First-principles data

With B3LYP-D4/C-PCM with no outer waters, we obtain for [Ni(C6H5N3)2(H2O)4]²⁺ in aqueous solution (octahedral, triplet, ligand bound by 2 ring N, protonated at ring N ×2; ligand, in any protonation state: benzotriazole) a O-H bond length of the most positive H of 0.971 Å, a zero-point energy of 831.1 kJ/mol and a coordination number of Ni of 6.